DFT results

WReS4 (space group Pmmn) by r²SCAN+rVV10 => volume 17.9 Å³ per atom
ZnAs2F12 (space group P-1), 2D sheet, 2 layers by rVV10 => ionization potential 10.69 eV
ScPdIn5 (space group P4/mmm), substitutional Hf on the Sc site, 1 in 4 by r²SCAN => lattice constant a 4.641 Å, lattice constant c 7.223 Å, mean distance from the doped site to its 14 nearest neighbours 3.236 Å, change in volume per atom -0.352 %
Cs2TlSb(100) surface (space group Imm2), 11.5 Å film by r²SCAN => surface energy 0.28 J/m²
NaN3(11-20) surface (space group R-3m), 10.9 Å film by GGA-PBEsol => ionization potential 5.39 eV
β-Mn3Al9Si, substitutional Cr on the Mn site, 1 in 6 by LDA (remark: doubtful: the moment doesn't fit the electron count, so bands are partly filled on this k-mesh) => net spin moment of the cell 3.592 μB, largest spin moment on one atom 1.043 μB
TiCo2P2 (space group I4/mmm) by r²SCAN => net moment 0.27 μB per atom
CaBi2O4 (space group R-3m), 2D sheet, 1 layer by sX-LDA => computed smallest direct gap 3.979 eV
TaTe3 (space group P2_1/m), neutral Ta self-interstitial, 32-atom cell by HSE06+D3(BJ) => computed gap between filled and empty levels 0.000 eV
V2RhGa (space group I4/mmm), (100) surface, 8.2 Å film by GGA-PBEsol => work function 4.70 eV
BaCu2Al(010) surface (space group Pmmn), 13.9 Å film by vdW-DF2 (remark: doubtful) => density of states within about 0.2 eV of the Fermi level 0.579 states/eV per atom
MgCuP(11-20) surface (space group P6_3mc), 9.9 Å film by vdW-DF2 (remark: doubtful: it includes the strain energy of another functional's geometry) => surface energy 0.37 J/m²
TiPt2Se3Te3 (space group P3m1), substitutional I on the Te site (site 1 of 3), 1 in 12 by r²SCAN+D3(BJ) => lattice constant a 3.854 Å, lattice constant c 16.59 Å, mean distance from the doped site to its 3 nearest neighbours 2.767 Å, change in volume per atom 0.363 %
rhombohedral perovskite LaNiO3(11-20) surface, 10.8 Å film by GGA-PBEsol => surface energy 1.20 J/m²
Ta8Pt(100) surface (space group I4/mmm), 19.2 Å film by HSE12s => computed band gap 0.00 eV
Ca3Pd4Al4 (space group I-42m), neutral Al-on-Pd antisite, 33-atom cell by rev-vdW-DF2 => density of states within about 0.4 eV of the Fermi level 0.443 states/eV per atom
Y5ScCu4 (space group P4/mmm) by r²SCAN => density of states within about 0.2 eV of the Fermi level 0.837 states/eV per atom
Pd8SnSb2(100) surface (space group C2/m), 13.8 Å film by HSE06 => work function 4.68 eV
SrN (space group C2/m) by GGA-PBEsol => computed band gap 0.00 eV
AgSn2Sb (space group R-3m) by r²SCAN => density of states within about 0.2 eV of the Fermi level 0.395 states/eV per atom, mean Fermi velocity 10.05 10⁵ m/s
Zn10STe9 (space group Cm), substitutional I on the Te site (site 9 of 9), 11.1% I by r²SCAN => lattice constant a 35.03 Å, lattice constant b 4.404 Å, lattice constant c 7.376 Å, mean distance from the doped site to its 4 nearest neighbours 2.876 Å, change in volume per atom 2.689 %
NbNiAs (space group Pnma), (001) surface, 3.6 Å film by PBEsol+DMFT => computed band gap 0.00 eV
Pb3SnS4(10-10) surface (space group R-3m), 3.6 Å film by r²SCAN => electron affinity 3.67 eV
Zr2N(001) surface (space group I4_1/amd), 7.1 Å film by MS1 => computed band gap 0.00 eV